Computed values

Within N12, tetragonal LiSr₂CuO₄ in P4/mmm is found to have a theoretical lowest direct bandgap of 0.740 eV.
Within TPSSh, tetragonal HfSnO₄ in P4/nmm is found to have a theoretical lowest direct bandgap of 2.295 eV.
monoclinic Ga₂B₃N₅ in Cm (-0.75% biaxial strain in the (010) plane) was studied in r²SCAN, where its theoretical lowest direct bandgap equals 4.326 eV.
Within HSE, orthorhombic GeSi₅ in Fmm2 (on the lattice of SnSi5) is found to have a theoretical lowest direct bandgap of 0.849 eV.
trigonal ordered In₀.₈₇₅Ga₀.₁₂₅Se₀.₅S₀.₅ in P3m1 (+3% biaxial strain in the (0001) plane) was studied in GW (G0W0 from r2SCAN), where its theoretical lowest direct bandgap equals 0.997 eV.
cubic ZrRuFeGe in F4̄3m was studied in HSE, where its theoretical lowest direct bandgap equals 1.442 eV.
Within r²SCAN, monoclinic ordered Sn₁.₅Si₁.₅N₄ in Pm is found to have a theoretical lowest direct bandgap of 1.962 eV.
Zn2Hg2SeTe3 in Cm was studied in HSE, where its theoretical lowest direct bandgap equals 0.344 eV.
tetragonal Sr₂Ca₂Sb₂S in I4/mmm (+2.25% shear strain between [001] and [110]) was studied in HSE, where its theoretical lowest direct bandgap equals 1.706 eV, its hole effective mass (harmonic mean over directions) equals 0.355 m_e, its ΔE vs. the undeformed cell equals 1.024 meV atom⁻¹ and its shear stress τ equals 0.440 GPa.
monoclinic MgTiSi₂O₇ in C2 was studied in HSE, where its theoretical lowest direct bandgap equals 5.040 eV and its optical transition energy (median) equals 11.46 eV.
Within GGA-PBEsol, triclinic AlAsSSe₃ in P1 (on the lattice of AlPSSe3) is found to have a theoretical lowest direct bandgap of 0.887 eV.
monoclinic Ag₃POS₃ in Cm was studied in r²SCAN, where its theoretical lowest direct bandgap equals 1.725 eV.